Simulation summary

With r2SCAN+rVV10, we obtain for SiHMe3 adsorbed on bare β-Si3N4(0001) (coverage 0.67 per nm², intact) (remark: not checked against measurements; the surface is metastable, as it has a lower form; at best metastable, as a reacted form is lower in r2SCAN+rVV10) a binding energy to the surface (negative if bound) of -1.49 eV.
With HISS + one-dimensional multiphonon theory with HSE06 coupling, we obtain for Rh on Ti's site in tetragonal SrTiO3 [I4/mcm] (net spin 1 μB at charge 0 and 0 μB at charge -1) (remark: depends on the cell's size; may include a distortion of the host itself; from an extrapolated curve; other routes probably dominate; such values missed their lab check badly, and real capture can be far faster) a σ_p (direct multiphonon, 300 K, q = -1) of 1.5e-16 cm².
With ωB97X-D3(BJ), we obtain for the transition state of the gas-phase ligand exchange MoO2(acac)2 + Al(CH3)2Cl → MoO2(acac)Cl + Al(acac)(CH3)2 (singlet path; acac: acetylacetonate) a d(Mo–O) of the breaking bond of 2.64 Å, a breaking-bond Mo-O MBO of 0.16, a d(Al–Cl) of the breaking bond of 2.98 Å, a breaking-bond Al-Cl MBO of 0.10, a r_Mo–Cl (forming bond) of 2.35 Å and a BO_Mayer(Mo–Cl) of the forming bond of 0.91.
With G0W0@ωB97X-D3(BJ)//ωB97X-D3(BJ), we obtain for gaseous GaMe2(NMe2) (name: (dimethylamido)dimethylgallium) (remark: not checked against measurements) an electron binding energy of occupied level 8, numbered downward from the highest with degenerate levels taken together of 15.2 eV, an electron binding energy of occupied level 9, numbered downward from the highest with degenerate levels taken together of 16.0 eV, an electron binding energy of occupied level 10, numbered downward from the highest with degenerate levels taken together of 19.8 eV, an electron binding energy of occupied level 11, numbered downward from the highest with degenerate levels taken together of 21.8 eV, an electron binding energy of occupied level 12, numbered downward from the highest with degenerate levels taken together of 22.6 eV and an electron binding energy of occupied level 13, numbered downward from the highest with degenerate levels taken together of 25.2 eV.